Task: estimate the r2SCAN meta-GGA result for CaAg2S2 (P-3m1).
Answer: mass per unit volume 5.13 g/cm^3 and energy relative to competing phases 22 meV atom⁻¹

Q: What does r2SCAN meta-GGA give for Zn3WN4 (No. 121)?
A: The mass per unit volume is 7.46 g/cm^3, the energy relative to competing phases is 11 meV atom⁻¹ and the cohesion energy is 4.35 eV per atom.

Q: What does r2SCAN+rVV10 give for copper iodide (No. 164)?
A: The mass per unit volume is 6.04 g/cm^3, the energy relative to competing phases is 14 meV atom⁻¹ and the cohesion energy is 2.97 eV per atom.
Measurements on CuI (F-43m) find a cohesive energy of 2.66 eV per atom (heats of formation). Measurements on CuI (cubic, F-43m) find a density of 5.62 g/cm³.

Q: What does r2SCAN meta-GGA give for TaReP2 (No. 187)?
A: The mass per unit volume is 12.04 g/cm^3, the cohesion energy is 6.12 eV per atom and the Fermi-level density of states is 0.491 per eV per atom.

Q: What does r2SCAN meta-GGA give for CaAsO2Cl (P21/m)?
A: The mass per unit volume is 3.38 g/cm^3, the energy relative to competing phases is 33 meV atom⁻¹ and the cohesion energy is 4.56 eV per atom.

Q: What does r2SCAN meta-GGA give for CdSnS2 (No. 166)?
A: The mass per unit volume is 5.45 g/cm^3.

Task: estimate the r2SCAN meta-GGA result for Nb4MoTe4 (No. 87).
Answer: mass per unit volume 7.56 g/cm^3, energy relative to competing phases 11 meV atom⁻¹ and cohesion energy 4.95 eV per atom

Task: estimate the r2SCAN meta-GGA result for CaMg2GaN3 (No. 44).
Answer: mass per unit volume 3.52 g/cm^3, energy relative to competing phases 40 meV atom⁻¹ and cohesion energy 4.11 eV per atom

Task: estimate the r2SCAN+rVV10 result for CaGaN (No. 129).
Answer: mass per unit volume 4.37 g/cm^3, energy relative to competing phases -9 meV atom⁻¹, cohesion energy 4.25 eV per atom and Fermi-level density of states 0.14 per eV per atom
Experiment gives CaGaN (phase not stated) a density of 4.29 g/cm³ (tetragonal).

Task: estimate the r2SCAN+rVV10 result for TiWO2(PO4)2 (P1).
Answer: mass per unit volume 4.55 g/cm^3, energy relative to competing phases 12 meV atom⁻¹ and cohesion energy 6.09 eV per atom

Task: estimate the r2SCAN meta-GGA result for NaZnAs (No. 29).
Answer: mass per unit volume 3.98 g/cm^3, energy relative to competing phases 76 meV atom⁻¹ and cohesion energy 2.27 eV per atom

Task: estimate the r2SCAN meta-GGA result for Sc2Pt (No. 62).
Answer: mass per unit volume 7.75 g/cm^3, energy relative to competing phases -56 meV atom⁻¹, cohesion energy 5.63 eV per atom and Fermi-level density of states 0.96 per eV per atom